DFT results

crystal & symmetry & theory & remark & result \\
\hline
MgAg2SiTe4 & I-4 & DFT-PBEsol & - & enthalpy of formation -0.22 eV/atom \\
AgCd2AlS4 & I-42m & DFT-HSE06 & doubtful & directionally averaged hole effective mass (harmonic mean) 1.260 m₀ \\
Y2ZnAl & Imm2 & SCAN & - & average DOS within approximately ±0.2 eV of the Fermi level 0.782 states/eV per atom; average electron speed at the Fermi level 2.969 10⁵ m/s \\
Sr2ZnMoO6 & I4/m & HSE06+BSE & - & E_B of the lowest-lying direct exciton 1.156 eV; first bright exciton energy E_X 3.174 eV; refractive index n at 589 nm with electron-hole interaction 2.269 \\
LaAg3Ga & Cm & BEEF-vdW & - & enthalpy of formation -0.27 eV/atom \\
Ti2SiN & R3m & DFT-PBEsol & - & electrical resistivity at 300 K 10.9 μΩ·cm \\
Be2CdSe2Te & Cmc21 & r2SCAN+D4 & - & average electron effective mass 0.36 m₀ \\
ZrNbSn & I4/mmm & rVV10 & - & average DOS within approximately ±0.4 eV of the Fermi level 0.622 states/eV per atom \\